GGA-PBEsol run on HfRuVN3 [Imm2], on the lattice of HfTiVN3 finished: density of states within about 0.2 eV of the Fermi level = 0.598 states/eV per atom, spin polarisation near the Fermi level = 59.78 %, largest spin moment on one atom = 0.803 μB
r2SCAN+rVV10 run on VPb2Cl6 [C2/m] finished: volume = 25.4 Å³ per atom